DFT (PBEsol) predicts that Al2B4P5N [Cm] (remark: doubtful: it includes the strain energy of another functional's geometry) has an energy of mixing ΔE$_{mix}$ (reference states: Al$_{6}$P$_{5}$N and B$_{6}$P$_{5}$N, both in space group P31m) of 76.87 meV/atom.